First-principles data

## CaY2HfSe6 (space group No. 12)
r2SCAN+rVV10 results
shear modulus: 21 GPa
Young's modulus: 54 GPa

## La2MnO4 (space group No. 138)
r2SCAN+U results
shear modulus: 44 GPa
Young's modulus: 119 GPa

## Co5Al3 (space group No. 65)
r²SCAN results
shear modulus: 115 GPa
Young's modulus: 287 GPa

## Zr3C2Bi2 (space group No. 166)
r²SCAN results
shear modulus: 34 GPa
Young's modulus: 86 GPa

## LiSbS2 (space group No. 12)
r2SCAN+D4 results
shear modulus: 15 GPa
Young's modulus: 39 GPa

## Co3B (space group No. 82)
r²SCAN results
shear modulus: 105 GPa
Young's modulus: 275 GPa
measured: Co3B (amorphous): Young's modulus = 176.5 GPa (293 K)

## Ba11Sb4Te5 (space group No. 9)
r2SCAN+rVV10 results
shear modulus: 18 GPa
Young's modulus: 44 GPa

## CsSrRu4As4 (space group No. 129)
r²SCAN results
shear modulus: 32 GPa
Young's modulus: 82 GPa

## NaLiO (space group No. 194)
r²SCAN results
shear modulus: 46 GPa
Young's modulus: 111 GPa

## K6In2NHS5 (space group No. 1)
r2SCAN+rVV10 results
shear modulus: 10 GPa
Young's modulus: 25 GPa

## Li2Ca(CO3)2·2H2O (space group No. 14)
r2SCAN+rVV10 results
shear modulus: 25 GPa
Young's modulus: 65 GPa

## Mg2Al2Ge2O9 (space group P-3c1)
r²SCAN results
shear modulus: 108 GPa
Young's modulus: 274 GPa